Compound, Symmetry, Theory, Im ε_inter at ħω = 3 eV, Im ε_inter at ħω = 5 eV
RuSc₆P₂, "P-62m, No. 189", r²SCAN, 12, 8.3